{"compound": "monoclinic HfO2", "system": "hydrogen–indium complex (H_i–In_Hf), ground-state structure at each charge state q", "method": "DD-r2SCAN", "remark": "not checked against measurements", "lowest principal value of the elastic dipole (positive if it expands the crystal) (charge 0) [eV]": 2.2, "middle principal value of the elastic dipole (positive if it expands the crystal) (charge 0) [eV]": 5.0, "highest principal value of the elastic dipole (positive if it expands the crystal) (charge 0) [eV]": 8.3}
{"compound": "θ-Al2O3", "space_group": "C2/m, #12", "system": "vacancy–scandium complex (V_Al–Sc_Al), in the lowest-energy configuration along its migration path", "method": "DFT (PBEsol)", "remark": "a rival form or path lies close; not checked against measurements", "lowest principal value of the elastic dipole (positive if it expands the crystal) (charge -3, Fermi level at the valence band top) [eV]": -9.1, "middle principal value of the elastic dipole (positive if it expands the crystal) (charge -3, Fermi level at the valence band top) [eV]": 9.4, "highest principal value of the elastic dipole (positive if it expands the crystal) (charge -3, Fermi level at the valence band top) [eV]": 17.4}
{"compound": "alpha-quartz SiO2", "system": "lithium–tin complex (Li_i–Sn_Si), ground-state structure at each charge state q", "method": "DFT (r2SCAN)", "remark": "not checked against measurements", "lowest principal value of the elastic dipole (positive if it expands the crystal) (charge +1, Fermi level at the valence band top) [eV]": 1.2, "middle principal value of the elastic dipole (positive if it expands the crystal) (charge +1, Fermi level at the valence band top) [eV]": 2.1, "highest principal value of the elastic dipole (positive if it expands the crystal) (charge +1, Fermi level at the valence band top) [eV]": 8.7}
{"compound": "C", "space_group": "Fd-3m", "system": "Sn on C's site next to a vacancy of C, in its lowest form at each charge", "method": "hybrid DFT (HSE06)", "lowest principal value of the elastic dipole (positive if it expands the crystal) (charge 0) [eV]": 2.2, "middle principal value of the elastic dipole (positive if it expands the crystal) (charge 0) [eV]": 44.2, "highest principal value of the elastic dipole (positive if it expands the crystal) (charge 0) [eV]": 44.2}
{"compound": "c-BN", "system": "silver at an interstitial site, in the lowest-energy configuration along its migration path", "method": "DFT (r2SCAN)", "remark": "not checked against measurements", "lowest principal value of the elastic dipole (positive if it expands the crystal) (charge +1, Fermi level at the valence band top) [eV]": 45.3, "middle principal value of the elastic dipole (positive if it expands the crystal) (charge +1, Fermi level at the valence band top) [eV]": 59.4, "highest principal value of the elastic dipole (positive if it expands the crystal) (charge +1, Fermi level at the valence band top) [eV]": 59.4}
{"compound": "zinc-blende ZnS", "space_group": "F-43m", "system": "Ag on Zn's site next to Na on Zn's site, in its lowest form at each charge", "method": "DFT (r2SCAN)", "remark": "not checked against measurements", "lowest principal value of the elastic dipole (positive if it expands the crystal) (charge -1, Fermi level at the valence band top) [eV]": 5.5, "middle principal value of the elastic dipole (positive if it expands the crystal) (charge -1, Fermi level at the valence band top) [eV]": 10.4, "highest principal value of the elastic dipole (positive if it expands the crystal) (charge -1, Fermi level at the valence band top) [eV]": 10.8}
{"compound": "monoclinic ZrO2", "system": "silicon–nitrogen complex (Si_Zr–N_O), ground-state structure at each charge state q", "method": "DFT (r2SCAN)", "remark": "the supercell may bias an open shell's anisotropy; not checked against measurements", "lowest principal value of the elastic dipole (positive if it expands the crystal) (charge +2, Fermi level at the valence band top) [eV]": -9.4, "middle principal value of the elastic dipole (positive if it expands the crystal) (charge +2, Fermi level at the valence band top) [eV]": 2.2, "highest principal value of the elastic dipole (positive if it expands the crystal) (charge +2, Fermi level at the valence band top) [eV]": 13.7}
{"compound": "HfSiO4", "space_group": "I41/amd, #141", "system": "titanium–aluminum complex (Ti_Hf–Al_Si), ground-state structure at each charge state q", "method": "hybrid DFT (HSE06)", "remark": "the supercell may bias an open shell's anisotropy; not checked against measurements", "lowest principal value of the elastic dipole (positive if it expands the crystal) (charge 0) [eV]": -7.1, "middle principal value of the elastic dipole (positive if it expands the crystal) (charge 0) [eV]": -1.1, "highest principal value of the elastic dipole (positive if it expands the crystal) (charge 0) [eV]": 4.3}